{"compound": "2H-MoSe₂:P (P63/mmc, [P] = 5.0×10²⁰ cm⁻³, 1.56% of Se sites)", "system": "periodically doped bulk layered solid, neutral dopants, cell held at the pristine r2SCAN+rVV10 size and shape, no spin-orbit interaction", "method": "TASK on r²SCAN+rVV10 geometries", "remark": "not checked against measurements", "Δ(E_valley − E_CBM) on doping for the conduction valley at fraction 0.25 from K toward H [eV]": -0.013}